PBE+rVV10L run on WSiC2 [P3m1, No. 156], neutral W vacancy defect (site 2 of 2), pure-element reservoirs, 32-atom supercell (remark: doubtful: it includes the strain energy of another functional's geometry) finished: E_f = 2.63 eV
DFT-PBEsol run on ordered Ta0.5Nb0.5C [P4/mmm, No. 123], neutral Nb vacancy defect, 32 atoms per supercell finished: D(E) averaged from about 0.4 eV below to about 0.4 eV above EF = 0.326 states/eV per atom
DFT-PBE run on MgNiO2 [R-3m], (11-20) surface, 4.5 Å film finished: largest local spin magnetic moment μ_spin = 1.177 μB
DFT (r2SCAN) run on Au2PbP2 [Cmcm, No. 63] (remark: doubtful: it includes the strain energy of another functional's geometry) finished: formation energy = -0.18 eV per atom